compound  symmetry  system  theory  remark  result
CuRu2Ti  P4/mmm, #123  (110) surface plane, 8.7-Å-thick slab  PBE  doubtful: it includes the strain energy of another functional's geometry  surface energy γ 2.03 J/m2
AlInPAs  R3m, #160  (11-20) surface plane, 8.2-Å-thick slab  HSE06@PBE  -  EA 3.68 eV
GaNaTe2  I4/mcm, #140  (101) surface plane, 7.8-Å-thick slab  PBEsol  -  EA 3.87 eV
Sn2SiGeO8  P1, #1  -  HSE06@PBE  -  calculated E_gap 4.54 eV